Computed values

crystal, space group, system, method, result, experiment
Zn₂Ti₃O₈, No. 186, -, G0W0 with the Bethe-Salpeter equation (from r2SCAN), lowest G₀W₀-BSE excitation energy at Q = 0 3.85 eV; computed exciton binding energy included in the optical gap 0.66 eV, -
palmierite-type Ba3Nb2O8, R-3m, (10-11) surface, r2SCAN, IP 4.73 eV, -
Mg₂ZnO₃, No. 164, -, "r2SCAN+rVV10, from the elastic constants", compressional wave speed in the polycrystal 8.20 km/s; polycrystalline shear wave velocity v_s 4.74 km/s; Debye temperature θ_D calculated from elastic constants 739 K, -
UTi3Tc4, Pmmm, -, r2SCAN, volume per atom 15.7 Å3/atom, -
SrPtGe₂, No. 71, -, "r2SCAN, from the Fermi surface", average plasma frequency ω_p 3.40 eV, -
LaB₂C₂, No. 127, -, r2SCAN, "ρ_ph(300 K) along the best-conducting direction (r2SCAN, SOC-corrected where applicable) 11.85 micro-ohm cm", -
TaV₅C₄, No. 12, -, r2SCAN, incompressibility 244 GPa, -
rhombohedral Bi2Te3, R-3m, temperature: 300, r2SCAN+D4, phonon thermal conductivity along the c axis at 300 K from r2SCAN Boltzmann transport calculations 0.72 W m-1 K-1, "thermal conductivity = 1.01 W/(m K) (single crystal, along c, lattice part)"
SrRh2B2, Fddd, -, r2SCAN, E_form -0.65 eV atom⁻¹, -
β-ruthenium tetraphosphide, -, -, HSE06, phonon thermal conductivity in the direction of highest conductivity at 300 K from HSE06 Boltzmann transport calculations 37.69 W m-1 K-1, -
Y2Rh2Ge, C2/c, -, r2SCAN, "r2SCAN resistivity of a square wire of width 8 nm at 300 K, including any spin-orbit correction 78.8 micro-ohm cm; Drude relaxation time at 300 K (r2SCAN, with any spin-orbit correction) 5.6 fs; r2SCAN Ziman electron-phonon resistivity at 77 K, SOC-corrected where applicable 18.42 micro-ohm cm; unscreened plasma frequency (r2SCAN, spin-orbit corrected where applicable) 3.02 eV; temperature coefficient of the phonon-limited resistivity at 300 K (r2SCAN, with any spin-orbit correction) 0.348 % per K; resistivity anisotropy ρ_max/ρ_min 3.00", -
ZnMnTeO₆, No. 163, -, r2SCAN+U, density ρ 5.92 g/cm^3; energy relative to the most stable decomposition products -12 meV per atom, -
MgNi₅B₂, No. 71, -, r2SCAN, incompressibility 182 GPa, -
TaMoN, P4/nmm, (001) surface, r2SCAN, work function φ 2.68 eV, -
Li2SrAg2, P4/mmm, -, PBEsol, density ρ 4.69 g/cm^3; energy relative to the most stable decomposition products 21 meV per atom; density of states at the Fermi level 0.42 per eV per atom, -
InCrCl₆, No. 5, -, "HSE06, on the structure from r2SCAN", electronic part of the relative permittivity (ε_el) 3.20, -
ordered Mg₀.₁₂₅Cd₀.₈₇₅O, No. 156, -, phonons at Γ and the response to a field (r2SCAN), ε_static as supplied to AMSET 10.5; polar phonon effective energy ħω_eff 56 meV, -
Nb6Mo5Pt, Immm, -, PBEsol, density ρ 10.47 g/cm^3; energy relative to the most stable decomposition products 11 meV per atom; density of states at the Fermi level 0.50 per eV per atom, -
Ta₄NbB₆, No. 65, -, r2SCAN, "width of the photon-energy interval showing hyperbolic behaviour 0.00 eV; C* value in CIELAB colour space 5; CIELAB lightness 78; a* (+ red, − green) 0.00; CIELAB yellow-blue coordinate b* 5; minimum principal-axis plasma energy ħω_p,min 4.91 eV", -
Sr₂PtGa, No. 160, -, vdW-DF-cx, net magnetization 0.00 Bohr magnetons per atom, -
Sc₂SiI₂, No. 166, -, HSE06, computed energy band gap 0.29 eV, -
AlB2-type hafnium diboride, -, -, "Ziman's formula (on r2SCAN's electron-phonon coupling, with PBEsol's spin-orbit correction)", "temperature coefficient of the phonon-limited resistivity at 300 K (r2SCAN, with any spin-orbit correction) 0.500 % per K", -
ordered ZnSiSb₀.₅As₁.₅, No. 5, -, "HSE06, with r2SCAN's spin-orbit correction", computed energy gap of the photodiode's absorbing layer 1.30 eV, -
CaVO2, R-3m, -, r2SCAN+U, "thermal-conductivity-weighted median phonon mean free path Λ_50 at 300 K (Boltzmann transport, r2SCAN with Hubbard U) 50.5 nm; four-phonon scattering fraction for heat-carrying modes at 300 K from the Boltzmann transport equation with r2SCAN+U 5.0 %; Δκ_lat/κ_lat on full isotopic enrichment of every element (r2SCAN+U, 300 K) 2.47 %", -
Co5Ga6, Immm, -, r2SCAN, shear elastic modulus 79 GPa; Young's modulus (Y) 201 GPa, -
orthorhombic aluminium molybdate, -, -, "r2SCAN with the gap of HSE06, with independent particles", largest principal value of the long-wavelength refractive index n_∞ 1.89; effective single-oscillator energy 8.5 eV, -
Sr₂Sn, No. 62, "temperature: 900, bands: hse06, doping: 20", "Boltzmann transport at a constant relaxation time (r2SCAN's bands fitted to HSE06's, with spin-orbit coupling)", "thermopower at 900 K for electron doping of 10²⁰ cm⁻³ within the constant scattering time approximation -222 μV K⁻¹; conductivity effective mass at an electron concentration of 10²⁰ cm⁻³ and 900 K 0.45 m0; complexity factor (n-type, 10²⁰ carriers/cm³, 900 K) 2.6; maximum n-type power factor at 900 K (τ = 10 fs) 44.0 μW/(cm K²); maximum n-type power factor along the best axis at 900 K (τ = 10 fs) 56.8 μW/(cm K²); peak σS² along the most favorable axis relative to σS² along the least favorable axis at equal n-type doping (900 K) 1.5", -
Sc5Pt2Sb, I4/mcm, -, r2SCAN, net magnetization 0.00 Bohr magnetons per atom, -
BaRhSn₄, No. 51, (101) facet, r2SCAN, work function φ 3.37 eV, -
Nb₂AlC MAX phase, No. 194, -, r2SCAN, "r2SCAN resistivity of a square wire of width 8 nm at 300 K, including any spin-orbit correction 20.6 micro-ohm cm; Drude relaxation time at 300 K (r2SCAN, with any spin-orbit correction) 13.3 fs; r2SCAN Ziman electron-phonon resistivity at 77 K, SOC-corrected where applicable 1.57 micro-ohm cm; unscreened plasma frequency (r2SCAN, spin-orbit corrected where applicable) 4.76 eV; temperature coefficient of the phonon-limited resistivity at 300 K (r2SCAN, with any spin-orbit correction) 0.425 % per K; resistivity anisotropy ρ_max/ρ_min 5.05", -
BiInTe, Pnma, -, r2SCAN, incompressibility 20 GPa, -
Nb₃GaC₂, No. 194, -, r2SCAN, "ρ_ph(300 K) along the best-conducting direction (r2SCAN, SOC-corrected where applicable) 54.86 micro-ohm cm", -